Calculated properties

* tetragonal Co8Ga (No. 139): r2SCAN meta-GGA magnetic moment 1.55 μB/atom
* Pt5SiSb (P4/mmm): r2SCAN meta-GGA magnetic moment 0.00 μB/atom